Simulation summary

When Ru3Ni (Cmc21) (-3% uniaxial strain along [001]) is calculated with PBE, the DOS within ~0.2 eV of EF is 1.062 states/eV per atom, the strain energy is 15.52 meV per atom and the longitudinal stress in uniaxial tension (+) or compression (−) is -12.96 GPa.

We ran LDA on FeSc2Hf (No. 123) (lattice fixed to that of HfTi2Fe) and found that its DOS within ~0.2 eV of EF is 0.892 states/eV per atom and its mean Fermi speed is 3.093 10⁵ m/s.

When Zn3Ni (No. 221) is calculated with PBEsol, the DOS within ~0.2 eV of EF is 0.353 states/eV per atom, the mean Fermi speed is 9.205 10⁵ m/s, the Voigt–Reuss–Hill shear modulus is 48.95 GPa, the Hill-averaged Young's modulus is 131.2 GPa, the stiffness matrix element C11 is 167.7 GPa and the stiffness matrix element C12 is 120.8 GPa.

When Zr4C3N (No. 221) is calculated with LDA, the DOS within ~0.2 eV of EF is 0.204 states/eV per atom.